Computed values

crystal	symmetry	case	theory	result
rhombohedral ordered Hf0.8Ti0.2C	R-3m, no. 166	-	r2SCAN meta-GGA	D_calc 11.34 g/cc; energy relative to competing phases 29 meV atom⁻¹; cohesive energy 7.86 eV atom⁻¹; density of states at the Fermi energy 0.12 per eV per atom
orthorhombic Mn2CoB2	Cmmm, no. 65	(111) slab	r2SCAN meta-GGA	work function Φ 4.83 eV
hexagonal YNi2Ga3	P6/mmm, no. 191	-	the RPA on formation and cohesion (on r²SCAN's orbitals)	RPA cohesive energy 4.11 eV atom⁻¹; E_f (RPA) -0.61 eV atom⁻¹
orthorhombic BaY2ZnO5	Pnma, no. 62	-	HSE06 hybrid DFT	K_HSE06 136 GPa; shear modulus (HSE06) 68 GPa; Young's modulus calculated with HSE06 175 GPa